Ga2SiO5 (P-1) | r2SCAN, averaged at 300 K | direction-averaged hole mass: 2.89 m_e
VH (I-4m2) | r2SCAN | magnetic moment: 0.00 μB per atom